Simulation summary

With MVS, we obtain for Hf6TeSe3 (space group Amm2) a mean density of states in a window of roughly ±0.2 eV centred on E_F of 0.287 states/eV per atom.
Calculations on InAlS2 (space group C2/m) with vdW-DF3-opt1 yield a computed energy gap of 0.00 eV.